DFT results

When monoclinic Pd4Cu5Au2 in #12 is calculated with r2SCAN, the 4d-projected electron count per Pd site in the occupied bands is 9.5, the occupied Pd 4d band center relative to the Fermi level is -2.60 eV, the 3d-projected electron count per Cu site in the occupied bands is 9.8, the occupied Cu 3d band center relative to the Fermi level is -2.33 eV, the 5d-projected electron count per Au site in the occupied bands is 9.7 and the occupied Au 5d band center relative to the Fermi level is -4.73 eV.
We ran r2SCAN+rVV10 on triclinic C16H10BrF3N2O in #2 and found that its 2p-projected electron count per C site in the occupied bands is 2.6, its occupied C 2p band center relative to the valence band maximum is -4.92 eV, its 1s-projected electron count per H site in the occupied bands is 0.7, its occupied H 1s band center relative to the valence band maximum is -5.18 eV, its 2p-projected electron count per O site in the occupied bands is 4.6 and its occupied O 2p band center relative to the valence band maximum is -2.86 eV.
We ran r2SCAN on monoclinic Pr(SO4)Cl in #14 and found that its 5d-projected electron count per Pr site in the occupied bands is 1.1, its occupied Pr 5d band center relative to the valence band maximum is -3.25 eV, its 3p-projected electron count per S site in the occupied bands is 1.2, its occupied S 3p band center relative to the valence band maximum is -6.34 eV, its 3p-projected electron count per Cl site in the occupied bands is 5.4 and its occupied Cl 3p band center relative to the valence band maximum is -1.26 eV.
We ran r2SCAN+rVV10 on orthorhombic Cs2CoVSe4 in #70 and found that its 5p-projected electron count per Cs site in the occupied bands is 6.0, its occupied Cs 5p band center relative to the valence band maximum is -8.91 eV, its 3d-projected electron count per Co site in the occupied bands is 7.6, its occupied Co 3d band center relative to the valence band maximum is -2.50 eV, its 3d-projected electron count per V site in the occupied bands is 3.8 and its occupied V 3d band center relative to the valence band maximum is -2.67 eV.
We ran r2SCAN+U on orthorhombic NaCuCo2F8 in #65 and found that its 3d-projected electron count per Cu site in the occupied bands is 8.8, its occupied Cu 3d band center relative to the Fermi level is -3.69 eV, its 3d-projected electron count per Co site in the occupied bands is 7.0, its occupied Co 3d band center relative to the Fermi level is -2.86 eV, its 2p-projected electron count per F site in the occupied bands is 5.7 and its occupied F 2p band center relative to the Fermi level is -3.90 eV.
We ran r2SCAN on hexagonal Zr6InSn in #187 and found that its 4d-projected electron count per Zr site in the occupied bands is 3.1, its occupied Zr 4d band center relative to the Fermi level is -1.52 eV, its 5s-projected electron count per In site in the occupied bands is 1.1, its occupied In 5s band center relative to the Fermi level is -6.32 eV, its 5p-projected electron count per In site in the occupied bands is 2.4 and its occupied In 5p band center relative to the Fermi level is -2.41 eV.
We ran r2SCAN on monoclinic Au6Sn2Bi in #15 and found that its 5d-projected electron count per Au site in the occupied bands is 9.7, its occupied Au 5d band center relative to the Fermi level is -4.53 eV, its 5s-projected electron count per Sn site in the occupied bands is 1.7, its occupied Sn 5s band center relative to the Fermi level is -7.31 eV, its 5p-projected electron count per Sn site in the occupied bands is 2.7 and its occupied Sn 5p band center relative to the Fermi level is -3.62 eV.
We ran r2SCAN on monoclinic La12Ir5Pt2 in #12 and found that its 5d-projected electron count per Pt site in the occupied bands is 8.9 and its occupied Pt 5d band center relative to the Fermi level is -3.75 eV.
We ran r2SCAN+U on orthorhombic KEuMnO3 in #63 and found that its 3d-projected electron count per Mn site in the occupied bands is 5.2, its occupied Mn 3d band center relative to the valence band maximum is -3.18 eV, its 2p-projected electron count per O site in the occupied bands is 5.0 and its occupied O 2p band center relative to the valence band maximum is -3.13 eV.
When trigonal TlMnAsI6 in #149 is calculated with r2SCAN+U+rVV10, the 6s-projected electron count per Tl site in the occupied bands is 2.0, the occupied Tl 6s band center relative to the valence band maximum is -4.18 eV, the 6p-projected electron count per Tl site in the occupied bands is 1.0, the 3d-projected electron count per Mn site in the occupied bands is 5.3, the occupied Mn 3d band center relative to the valence band maximum is -3.90 eV and the 4s-projected electron count per As site in the occupied bands is 2.0.
When orthorhombic YbCmS3 in #63 is calculated with r2SCAN, the 3p-projected electron count per S site in the occupied bands is 4.6 and the occupied S 3p band center relative to the Fermi level is -2.06 eV.
When tetragonal NiRhIr4 in #123 is calculated with r2SCAN, the 3d-projected electron count per Ni site in the occupied bands is 8.8, the occupied Ni 3d band center relative to the Fermi level is -2.00 eV, the 4d-projected electron count per Rh site in the occupied bands is 8.2, the occupied Rh 4d band center relative to the Fermi level is -3.29 eV, the 5d-projected electron count per Ir site in the occupied bands is 7.8 and the occupied Ir 5d band center relative to the Fermi level is -3.91 eV.
When monoclinic Sc6P2Te3S in #12 is calculated with r2SCAN, the 5p-projected electron count per Te site in the occupied bands is 4.7, the occupied Te 5p band center relative to the Fermi level is -3.89 eV, the 3p-projected electron count per S site in the occupied bands is 4.8 and the occupied S 3p band center relative to the Fermi level is -5.53 eV.
We ran r2SCAN on rhombohedral octalithium plumbate in #148 and found that its 6s-projected electron count per Pb site in the occupied bands is 0.9, its occupied Pb 6s band center relative to the valence band maximum is -6.37 eV, its 6p-projected electron count per Pb site in the occupied bands is 1.0, its occupied Pb 6p band center relative to the valence band maximum is -2.87 eV, its 2p-projected electron count per O site in the occupied bands is 5.3 and its occupied O 2p band center relative to the valence band maximum is -1.21 eV.
When tetragonal ScSbO4 in #109 is calculated with r2SCAN, the 3d-projected electron count per Sc site in the occupied bands is 1.1, the occupied Sc 3d band center relative to the valence band maximum is -2.87 eV, the 5s-projected electron count per Sb site in the occupied bands is 0.7, the occupied Sb 5s band center relative to the valence band maximum is -8.22 eV, the 5p-projected electron count per Sb site in the occupied bands is 1.1 and the occupied Sb 5p band center relative to the valence band maximum is -4.87 eV.
When Y4SiTe3 in P2/c is calculated with r2SCAN+rVV10, the 5p-projected electron count per Te site in the occupied bands is 4.6 and the occupied Te 5p band center relative to the Fermi level is -4.23 eV.
We ran r2SCAN on rhombohedral Sr3Pt8Au in #160 and found that its 5d-projected electron count per Pt site in the occupied bands is 9.1, its occupied Pt 5d band center relative to the Fermi level is -2.95 eV, its 5d-projected electron count per Au site in the occupied bands is 9.8 and its occupied Au 5d band center relative to the Fermi level is -3.46 eV.
We ran r2SCAN on monoclinic Ca4RhAu in #15 and found that its 4d-projected electron count per Rh site in the occupied bands is 9.0, its occupied Rh 4d band center relative to the Fermi level is -1.94 eV, its 5d-projected electron count per Au site in the occupied bands is 9.9 and its occupied Au 5d band center relative to the Fermi level is -4.81 eV.
We ran r2SCAN on SrPt2GaSn in P21/m and found that its 5s-projected electron count per Sn site in the occupied bands is 1.5, its occupied Sn 5s band center relative to the Fermi level is -7.83 eV, its 5p-projected electron count per Sn site in the occupied bands is 2.9 and its occupied Sn 5p band center relative to the Fermi level is -3.40 eV.
We ran r2SCAN on hexagonal Ti3Ni2IrAl3 in #189 and found that its 3p-projected electron count per Al site in the occupied bands is 2.5 and its occupied Al 3p band center relative to the Fermi level is -3.36 eV.
We ran r2SCAN+rVV10 on triclinic C18H18O2 in #2 and found that its 2p-projected electron count per C site in the occupied bands is 2.9, its occupied C 2p band center relative to the valence band maximum is -4.13 eV, its 1s-projected electron count per H site in the occupied bands is 0.7, its occupied H 1s band center relative to the valence band maximum is -5.10 eV, its 2p-projected electron count per O site in the occupied bands is 4.6 and its occupied O 2p band center relative to the valence band maximum is -4.39 eV.
We ran r2SCAN on YZnIn in P63mc and found that its 4d-projected electron count per Y site in the occupied bands is 2.3, its occupied Y 4d band center relative to the Fermi level is -2.14 eV, its 3d-projected electron count per Zn site in the occupied bands is 9.9, its occupied Zn 3d band center relative to the Fermi level is -7.48 eV, its 5s-projected electron count per In site in the occupied bands is 1.3 and its occupied In 5s band center relative to the Fermi level is -6.07 eV.
When tetragonal Sr2Cu3ZnSb4 in #115 is calculated with r2SCAN, the 3d-projected electron count per Cu site in the occupied bands is 9.8, the occupied Cu 3d band center relative to the Fermi level is -3.31 eV, the 3d-projected electron count per Zn site in the occupied bands is 10, the occupied Zn 3d band center relative to the Fermi level is -8.12 eV, the 5s-projected electron count per Sb site in the occupied bands is 1.8 and the occupied Sb 5s band center relative to the Fermi level is -9.85 eV.
When triclinic FrSbO(OH)4 in #2 is calculated with r2SCAN, the 1s-projected electron count per H site in the occupied bands is 0.3 and the occupied H 1s band center relative to the valence band maximum is -5.42 eV.
We ran r2SCAN on orthorhombic La3Rh2Cu2Si4 in #71 and found that its 5d-projected electron count per La site in the occupied bands is 2.1, its occupied La 5d band center relative to the Fermi level is -2.59 eV, its 4f-projected electron count per La site in the occupied bands is 0.2, its occupied La 4f band center relative to the Fermi level is -1.72 eV, its 4d-projected electron count per Rh site in the occupied bands is 8.4 and its occupied Rh 4d band center relative to the Fermi level is -2.51 eV.
We ran r2SCAN on hexagonal KAmO2(CO3) in #194 and found that its 3p-projected electron count per K site in the occupied bands is 6.0, its occupied K 3p band center relative to the valence band maximum is -13.69 eV, its 6d-projected electron count per Am site in the occupied bands is 1.4, its occupied Am 6d band center relative to the valence band maximum is -5.41 eV, its 5f-projected electron count per Am site in the occupied bands is 6.1 and its occupied Am 5f band center relative to the valence band maximum is -2.28 eV.
When tetragonal La2RhPd3P4 in #115 is calculated with r2SCAN, the 4d-projected electron count per Pd site in the occupied bands is 9.1, the occupied Pd 4d band center relative to the Fermi level is -4.14 eV, the 3p-projected electron count per P site in the occupied bands is 3.5 and the occupied P 3p band center relative to the Fermi level is -4.17 eV.
We ran r2SCAN+rVV10 on orthorhombic BiInS3 in #62 and found that its 3p-projected electron count per S site in the occupied bands is 4.6 and its occupied S 3p band center relative to the valence band maximum is -2.01 eV.
When orthorhombic V12RhAl3 in #47 is calculated with r2SCAN, the 3d-projected electron count per V site in the occupied bands is 4.0, the occupied V 3d band center relative to the Fermi level is -1.49 eV, the 4d-projected electron count per Rh site in the occupied bands is 8.2, the occupied Rh 4d band center relative to the Fermi level is -3.76 eV, the 3p-projected electron count per Al site in the occupied bands is 2.6 and the occupied Al 3p band center relative to the Fermi level is -2.68 eV.
When tetragonal Y4Pd3Ga16 in #123 is calculated with r2SCAN, the 4p-projected electron count per Ga site in the occupied bands is 2.0 and the occupied Ga 4p band center relative to the Fermi level is -3.72 eV.
We ran r2SCAN on tetragonal Zr2Pd9Bi in #123 and found that its 6p-projected electron count per Bi site in the occupied bands is 3.1 and its occupied Bi 6p band center relative to the Fermi level is -4.36 eV.
When tetragonal Pd6AgGa in #123 is calculated with r2SCAN, the 4d-projected electron count per Pd site in the occupied bands is 9.3, the occupied Pd 4d band center relative to the Fermi level is -2.52 eV, the 4d-projected electron count per Ag site in the occupied bands is 9.8, the occupied Ag 4d band center relative to the Fermi level is -4.42 eV, the 4s-projected electron count per Ga site in the occupied bands is 1.2 and the occupied Ga 4s band center relative to the Fermi level is -7.00 eV.